Computed values

## gaseous Cu(C5Me5)2
PBE0-D3(BJ) results
closest Cu-C separation between the central atom and its ligands: 2.037 Å
largest Cu-C separation between central Cu and a ligand C: 2.940 Å
IAO net atomic charge on the central copper atom: 1.03 e
QTAIM charge on the central Cu: 0.65 e

## 2L H-MoTe2 (parallel, AbA BcB), at -1% biaxial strain, sites lettered from the bottom, anions in capitals
r²SCAN+rVV10 results
remark: not checked against measurements
interlayer charge transfer (electrons moved from the lower to the upper layer): 1.36 ×10¹² cm⁻²

## CCCHO* + O* -> CCCO* + OH* on Ru (10-15)
harmonic transition-state theory on RPBE//rev-vdW-DF2 results
log10 of the forward rate constant in s⁻¹ at 200 °C, per site at unit coverages: -5.4
log10 of the forward rate constant in s⁻¹ at 300 °C, per site at unit coverages: -2.1
log10 of the forward rate constant in s⁻¹ at 400 °C, per site at unit coverages: 0.2
log10 of the site-normalized backward rate constant in s⁻¹ at unit coverages, 300 °C: -2.5

## shorted capacitor of (0001)-oriented wurtzite-type Al0.67Sc0.33N with (001)-oriented, SrO-terminated SrMoO3 electrodes, 8 cation planes thick, ordered alloy with zigzag chains of the rarer cation, cubic perovskite SrMoO3 strained to fit the film, abrupt single-domain model, planes counted from the interface that the polarization points away from
r²SCAN+rVV10 results
remark: not checked against measurements; an electrode reconstructed
out-of-plane polar cation–anion displacement in cation layer 7: 0.35 Å
out-of-plane polar cation–anion displacement in cation layer 8: 0.27 Å

## aqueous [HfF(OH)2(H2O)4]⁺, pentagonal bipyramidal, singlet
B3LYP-D4/C-PCM with no outer waters results
Hf-F distance: 2.002 Å
length of the Hf–O(H) bond: 2.008 Å
shortest bond distance between hafnium and an aqua ligand: 2.282 Å
maximum Hf–O(water) bond length: 2.341 Å

## atomic Cl adsorbed on 4H-SiC(0001), with one H on each top Si atom, coverage 1.02 per nm², reacted: HCl (with H from the surface, unbound)
RPBE-D3//r²SCAN+rVV10 results
remark: not checked against measurements; other products may be lower
reactive adsorption energy from the gas (negative if exothermic): -0.89 eV

## two-atom system of uncharged Ca and I in free space, lowest electronic state found, head-on collision, by centre-of-mass energy
scalar-relativistic LDA results
remark: not checked against measurements
internuclear separation at closest approach for E = 1000 eV: 0.607 Å
internuclear separation at closest approach for E = 3000 eV: 0.416 Å

## AlN(10-10) with NH2 on every surface Al and H on every surface N, one per atom, reaction N-H* + N-Hf(NH2)3* → (N)2Hf(NH2)2* + NH3 (condensation; following N-H* + HfCl4 → N-HfCl3* + HCl and then N-HfCl3* + NH3 → N-HfCl2(NH2)* + HCl and then N-HfCl2(NH2)* + NH3 → N-HfCl(NH2)2* + HCl and then N-HfCl(NH2)2* + NH3 → N-Hf(NH2)3* + HCl; the grafted Hf is bonded to one NH and one NH2 of the surface), 0.93 nm² cell
RPBE//r²SCAN+rVV10 results
remark: not checked against measurements
reaction energy ΔEr to the isolated products: 0.94 eV
ΔE_rxn (separated products, best site found): -0.26 eV
energy change of reaction up to the adsorbed products: 0.32 eV
desorption energy of the volatile product: 0.63 eV